Simulation summary

Tl₆I₅Br (space group C2/m) was studied in r2SCAN+rVV10, where its occupation n_6s per Tl atom equals 2.0, its normalized first moment of the occupied Tl 6s projected density of states about the VBM equals -4.21 eV, its occupation n_6p per Tl atom equals 0.9, its occupation n_5p per I atom equals 5.2, its normalized first moment of the occupied I 5p projected density of states about the VBM equals -1.72 eV and its occupation n_4p per Br atom equals 5.4.
Y₃Sc₂Al₃ (space group Immm) was studied in r2SCAN, where its volume-normalized absorption cross section of a small nanosphere in water (400–700 nm) equals 14 μm²/μm³ and its volume-normalized absorption cross section of a small nanosphere in water (700–1350 nm) equals 4.2 μm²/μm³.
Sr₂Pt₄GeAs₃ (space group P4̄m2) was studied in r2SCAN, where its occupation n_4s per As atom equals 1.7, its occupied As 4s band center relative to the Fermi level equals -11.82 eV, its occupation n_4p per As atom equals 3.7 and its occupied As 4p band center relative to the Fermi level equals -4.35 eV.
Within r2SCAN+rVV10, GdThAs₂ (space group R3̄m) is found to have a ΔHf of -1.70 eV/atom.
Rb3SbSe4 (space group I-43m) was studied in r2SCAN+rVV10 shifted to the HSE06 gap, where its long-wavelength index of refraction equals 2.14, its high-frequency dielectric constant ε∞ equals 4.56, its n at 589 nm equals 2.30, its direct absorption edge (α = 1 μm⁻¹) equals 2.85 eV, its theoretical absorption onset relative to the band gap equals 0.28 eV and its direct absorption edge (α = 10 μm⁻¹) equals 3.06 eV.
Within r2SCAN+U, BiFeO₃ (space group C2/c) is found to have a me* at 20° from c of 2.7 mₑ, an electron effective mass along the b axis of 2.7 mₑ and a mn* at 20° to the bc-plane normal of 4.5 mₑ.
Ti₄Cr₉ (space group R3̄m) was studied in r2SCAN, where its density of states at the Fermi level equals 0.59 per eV per atom.
Within r2SCAN+rVV10 shifted to the HSE06 gap, BaTeSe₂ (space group P2/m) is found to have a theoretical absorption onset relative to the band gap of 0.50 eV, a direct absorption edge (α = 10 μm⁻¹) of 1.76 eV, an α_direct at λ = 589 nm of 20 per μm and a theoretical maximum power conversion efficiency of a 0.5 μm thick solar cell from direct absorption of 16.2 %.
Within r2SCAN+U+rVV10, CsMgFe₂I₈ (space group P1) is found to have a magnetic moment of 0.00 μB/atom.
Within r2SCAN+rVV10 shifted to the HSE06 gap, CsRbPtSe₂ (space group Imm2) is found to have a theoretical absorption onset relative to the band gap of 0.69 eV, a direct absorption edge (α = 10 μm⁻¹) of 3.20 eV, an α_direct at λ = 589 nm of 0.00 per μm and a theoretical maximum power conversion efficiency of a 0.5 μm thick solar cell from direct absorption of 6.1 %.
Y₆Sb₃AsS₂ (space group C2/m) was studied in r2SCAN+rVV10, where its bulk resistivity times mean free path along the axis where the product is largest equals 26.1 ×10⁻¹⁶ Ω m².
Li₃ZrV₂S₆ (space group C2/m) was studied in r2SCAN, where its magnetic moment equals 0.00 μB/atom.